DFT results

Within LAK on r2SCAN geometries, a Zn atom (neighbours O at 1.92, 1.97 and 1.98 Å; nearest metal Zn at 2.82 Å; 2.09 Å from the defect) at an O vacancy (charge +1; the missing O was bonded to 1 In, 1 Ga and 2 Zn; nearest metals Ga at 1.6 Å, Zn at 2.1 Å, In at 2.3 Å, Zn at 2.7 Å and Ga at 3.4 Å) in InGaZnO$_{4}$ quenched into the amorphous state at 270 K ps⁻¹ (remark: a learned potential made the glass; the structure isn't a minimum in HSE06; this form is never the stable one in HSE06) is found to have a s-orbital spin population in the atom's PAW sphere of 0.021 electrons, a p-electron spin moment of the atom within its PAW sphere of 0.034 electrons and an atomic d spin population ρ$_{d}$ within the PAW radius of 0.011 electrons.